First-principles data

bare NiSi(010), in the setting Pnma, whose b is the shortest axis, surface Si atom (bonded to 4 Ni and Si, and to C of the adsorbate; level with the adsorbate-free surface's top heavy atom) beside intact adsorbed COS, coverage 0.89 per nm²
functional: RPBE ΔSCF on r2SCAN+rVV10 geometries
remark: its lab check passed, but had no case like this; the thin slab distorts; the surface is metastable, as it has a lower form
silicon 2p3/2 electron binding energy below the Fermi level after calibration against a single experimental peak: 99.29 eV
Si 2p3/2 relative binding energy (substrate line set to zero): -0.39 eV

hydroxylated m-ZrO2(-111) surface (4.5 bridging OH/nm²), reaction [C4H9S]* + Hf(NMe2)4 → NMe2* + [C4H9S]Hf(NMe2)3 (Hf(NMe2)4 = tetrakis(dimethylamido)hafnium) at a full inhibitor layer of butanethiol (bound by BuSH + OH* → C4H9S* + H2O; 3.0 per nm²), 10 Pa gas pressure, 1.33 nm² cell
functional: transition-state theory on ωB97M-V//r2SCAN+rVV10
remark: not checked against measurements; in the adsorbed product the ligand only bridges to the surface; no saddle was found; the products lie above the transition state; with estimated vibrations
log10(r_net / s⁻¹) per site at 150 °C, competing reactions neglected: -5.4
log10(r_net / s⁻¹) per site at 250 °C, competing reactions neglected: -3.8
log10(r_net / s⁻¹) per site at 350 °C, competing reactions neglected: -2.7

isolated system of one neutral chlorine atom and one neutral lutetium atom, lowest electronic state obtained, classical binary collision, repulsive part of the potential only, energy in the centre-of-mass frame
functional: scalar-relativistic Hartree-Fock
remark: not checked against measurements
σMT(E = 100 eV): 4.27 Å²
σMT(E = 300 eV): 2.55 Å²
σMT(E = 1000 eV): 1.33 Å²
σMT(E = 3000 eV): 0.688 Å²

Ru (0001), bare, reaction RuO4 → RuO3* + O* at a full inhibitor layer of butylphosphonic acid (bound by BuPO3H2 → PC4H10O3* + ½ H2; 5.7 per nm²), supercell area of 1.57 nm²
functional: optB88-vdW//r2SCAN+rVV10
remark: not checked against measurements; from a constrained structure, not a true saddle; includes a rearrangement of the surface; the inhibitors move aside, over an unknown barrier; the reference layer relaxed to a lower form; the top may be a constrained point on the way into the layer
apparent activation energy relative to the separated reactants: 1.65 eV
shift of the transition-state energy by the inhibitor, inhibited less uninhibited surface, each at its best site: 6.21 eV

zinc-blende GeSi, manganese at the silicon position, neutral defect with 3 unpaired electrons, host modeled as ordered
functional: HSE06 (partly with r2SCAN force constants) + T-matrix and Boltzmann transport
remark: the same calculation in r2SCAN missed its lab check; leaves out scattering by the defect's spin or reorientation; rough, as its electronic state depends on the k-points; the real, disordered material conducts heat much less well
lattice heat conductivity for 1 × 10¹⁷ defects per cubic centimetre at room temperature: 130 W m⁻¹ K⁻¹
300 K lattice thermal conductivity at a defect density of 1E18 cm-3: 113 W m⁻¹ K⁻¹
lattice thermal conductivity (LTC) with 1 × 10^19 defects/cm^3 at room temperature: 75.0 W m⁻¹ K⁻¹
phonon thermal conductivity at room temperature and a defect density of 1 × 10²⁰ cm⁻³: 30.8 W m⁻¹ K⁻¹

Al2O3 (amorphous, bare surface), surface Al atom (bonded to 4 O, and to O of the adsorbate; 2.4 Å below the adsorbate-free surface's top heavy atom) beside intact adsorbed H2O, surface concentration Γ = 0.90 nm⁻²
functional: PBEsol ΔSCF on r2SCAN+rVV10 geometries
remark: one small patch, and a learned potential made the glass; at best metastable, as a reacted form is lower
Al 2p3/2 relative binding energy (substrate line set to zero): 0.35 eV

an isolated pair of neutral F and Al atoms, lowest electronic state found, relative to the separate atoms
functional: scalar-relativistic PBE0
remark: not checked against measurements
E_int at R = 0.8 Å: 76.17 eV
E_int at R = 0.9 Å: 41.39 eV
E_int at R = 1 Å: 20.28 eV
E_int at R = 1.1 Å: 7.913 eV
E_int at R = 1.2 Å: 0.807 eV
E_int at R = 1.3 Å: -3.173 eV

SiO2/4H-SiC stack with (0001) and (000-1) interfaces, C atom (bonded to 1 H at 1.12 Å and 3 Si at 1.91 to 1.96 Å; bonded to the added H; 0.5 Å into the 4H-SiC from the interface at the C face (000-1) of 4H-SiC) at interstitial H (charge +1; at the interface at the C face (000-1) of 4H-SiC) in a stack
functional: PBEsol ΔSCF on HSE06 geometries
remark: atoms' shifts narrowly missed their lab check; one small model of the interface
XPS binding-energy shift of C 1s from the same atom's defect-free value: 1.62 eV
initial-state contribution to the C 1s core-level shift relative to the same atom without the defect: 1.65 eV
final-state contribution to the C 1s core-level shift relative to the same atom without the defect: -0.03 eV

bare α-quartz SiO2(0001), closed by siloxane bridges, band of the Hf-N stretch of N bonded to two C and Hf (mixed with the torsion of CH3 bonded to C; one mode per cell) at the reacting site after the step Hf(NEtMe)4 → Hf(NEtMe)3* + NEtMe*, simulation cell of 1.4 nm²
functional: r2SCAN+rVV10
remark: not checked against measurements; the product may have lower forms
out-of-plane IR intensity per cell: 5.6 km/mol

wurtzite AlN (P63mc), Pd migration by the interstitial mechanism, path: the lowest for long-range travel within one plane, charge 0
functional: r²SCAN
remark: not checked against measurements
migration barrier: 1.12 eV
ΔVm (> 0 if the migration barrier rises under compression): 3.2 Å3
strain derivative of the migration barrier for biaxial strain in the (001) plane (tensile positive): -15 meV/%
smallest signed change in migration barrier per unit tensile strain over all orientations, uniaxial stress along [100]: -13 meV/%
upper limit over orientations of the slope of hopping barrier versus tensile strain, uniaxial loading along [100]: -2 meV/%

InGaZnO4 in the amorphous phase, In atom (neighbours O at 2.07, 2.09, 2.11, 2.12 and 2.30 Å; nearest metal Zn at 3.02 Å; 5.78 Å from the defect) at an O vacancy holding one H (charge 0; as H on metal; the missing O was bonded to 1 Ga and 2 Zn; nearest metals Zn at 1.9 Å, Ga at 1.9 Å, Zn at 2.2 Å, Ga at 2.8 Å and Zn at 2.9 Å)
functional: LAK on r2SCAN geometries
remark: a learned potential made the glass; the structure isn't a minimum in HSE06; this form is never the stable one in HSE06
spin-up minus spin-down s-electron count in the atomic PAW sphere: 0.001 electrons
p-electron spin moment of the atom within its PAW sphere: 0.002 electrons
l = 2 spin population in the atom's PAW augmentation sphere: 0.002 electrons

aqueous conversion of [Co(C4H5O6)(H2O)4]⁺ (octahedral, quartet, ligand bound by 1 alcohol OH and 1 carboxyl O, protonated at alcohol O, carboxyl O and coordinated alcohol O) to [Co(C4H5O6)(H2O)3]⁺ (octahedral, quartet, ligand bound by 2 alcohol OH and 1 carboxyl O, protonated at carboxyl O and coordinated alcohol O ×2), balanced by liquid water; ligand, in any protonation state: L-tartrate
functional: PBE0-D3(BJ)/SMD//B3LYP-D4 with no outer waters
remark: not checked against measurements
standard Gibbs energy difference (products − reactants) at 25 °C: 12.1 kJ mol⁻¹

aqueous complex formation ([Co(H2O)6]^2+ + C3H3N2^- = [Co(C3H4N2)(OH)(H2O)4]^+ + H2O), ligand, in any protonation state: pyrazole
functional: LC-ωPBE-D3(BJ)/SMD//B3LYP-D4 with no outer waters
remark: the same calculation in ωB97M-V/SMD missed its lab check; the method's mean absolute error on like measurements is 8.8 log units
base-10 logarithm of the binding constant K at 25 °C: 14.8

gaseous Sb(NH2), name: amidoantimony
functional: ωB97X-D3(BJ)
remark: a ground state's spin is unsure
harmonic vibrational frequency of mode 1 of 6 (ascending order): 430 cm^-1
harmonic vibrational frequency of mode 2 of 6 (ascending order): 633 cm^-1
harmonic vibrational frequency of mode 3 of 6 (ascending order): 770 cm^-1
harmonic vibrational frequency of mode 4 of 6 (ascending order): 1565 cm^-1
harmonic vibrational frequency of mode 5 of 6 (ascending order): 3569 cm^-1
harmonic vibrational frequency of mode 6 of 6 (ascending order): 3668 cm^-1

beta-silicon nitride, rhenium at the silicon position, spin-polarized, total moment 1 μB at charge state -2 and 0 μB at charge state -3
functional: HSE
remark: one charge is never the lowest (negative U); such values missed their lab check
photoluminescence linewidth at 0 K for recombination of a conduction-band electron with the defect in charge state -2: 0.47 eV
emission linewidth at 0 K for hole capture by the -3 charge state: 0.50 eV

Cu_5 cluster adsorbed on a freestanding MoS2 monolayer with a top-side S vacancy concentration of 1/16, lowest total energy among the structures sampled, no cluster-surface reaction
functional: GGA-PBEsol
remark: the same calculation in r2SCAN+rVV10 missed its lab check; each separated part has a vacancy of its own
Eb/n relative to isolated adatoms (positive = attractive): -0.28 eV
energy required to detach a single atom from the cluster onto the bare surface as an isolated adatom: -0.62 eV
dissociation energy into adsorbed 3-atom and 2-atom clusters: 0.13 eV

a vacancy of P beside a vacancy of P in the same plane in free-standing monolayer phosphorene
functional: dielectric-dependent range-separated hybrid r2SCAN
q at EF = E_VBM + Eg/2: 0.00 e
highest thermodynamically stable charge state: 0.00 e
lower limit of the stable charge-state range: -1 e

adsorbed Rh(C2H4)2(acac) on the rhodium (111) surface, acac: acetylacetonate
functional: r2SCAN+rVV10//rev-vdW-DF2
remark: the same calculation in rev-vdW-DF2 missed its lab check on binding energies; the slab's lower magnetic state isn't used
Gibbs adsorption energy within the harmonic approximation at 200 °C and 10 Pa: -1.58 eV
Gibbs adsorption energy within the harmonic approximation at 300 °C and 10 Pa: -1.25 eV
Gibbs adsorption energy within the harmonic approximation at 400 °C and 10 Pa: -0.93 eV

a free-standing (101) film of 8 cation layers cut from polar orthorhombic (Pca21) HfO2, polar axis c, 1×2 cell, with 1 × (F⁻ added on the positive face and O replaced by F on the negative face) per 73 Å² cell
functional: LDA on r2SCAN+rVV10 geometries
remark: not checked against measurements
bulk energy difference ΔE, parent phase minus monoclinic (P21/c) phase: 48.6 meV per cation
E_vac(P+ face) − E_vac(P− face): -1.38 eV

amorphous silicon oxycarbide with 9% C and no H (modelled as Si42C10O64), reaction Si-C + H2 → Si-H + H-C of one molecule with one Si-C bond, at one 1.92 Å bond picked as typical, with the attacked Si bonded to 2 O and 2 C, and the leaving C to 4 Si at angles of 100°, 110° and 113° to the bond
functional: r2SCAN on r2SCAN+rVV10 geometries
remark: barely checked against measurements; the glass is a bond-switching model; other bonds change too; probably about 0.2 eV too low, to judge by coupled cluster on molecules
TS energy (relative to the isolated molecule and bare glass): 3.13 eV
activation energy relative to the molecule's lowest-energy state next to the bond: 1.57 eV

amorphous In-Zn oxide (In:Zn = 1:2), Zn atom (bonded to 5 O at 1.94 to 2.11 Å), defect-free, quenched sample 1
functional: HSE06 on r2SCAN geometries
remark: such values missed their lab check; a learned potential made the glass
⁶⁷Zn quadrupolar coupling constant C_Q: 11.0 MHz

anatase TiO2:Si (1 Si_Ti per 8 f.u.), (001) epilayer with -2% biaxial strain, sp. gr. P2
functional: LDA
remark: not checked against measurements
E(strained) − E(stress-free): 25.9 meV per formula unit
average in-plane stress σ_avg (> 0 for tension): -5.9 GPa

isolated system of one neutral sulfur atom and one neutral iridium atom, spin-polarized (unrestricted), lowest state found
functional: scalar-relativistic ωB97M-V
remark: unlike r2SCAN's
net number of unpaired spins at a separation of 1.8 Å: 1

amorphous In-Ga-Zn oxide (In:Ga:Zn = 2:1:1), O atom (bonded to 2 In and 1 Ga; 2.92 Å from the defect) at interstitial H (charge -1; as H on metal; nearest metals Ga at 1.8 Å, In at 2.1 Å, Zn at 2.6 Å, Zn at 2.7 Å and In at 3.0 Å)
functional: r²SCAN
remark: not checked against measurements; a learned potential made the glass; usually not the lowest form at this charge; without the cell's charged background, about 0.2 eV higher per unit of positive charge; with the core hole its sign may differ
initial-state contribution to the O 1s binding energy shift from the average over O atoms in the defect-free film: -0.25 eV
initial-state O 1s core-level binding energy shift relative to the same atom in the defect-free structure: -0.06 eV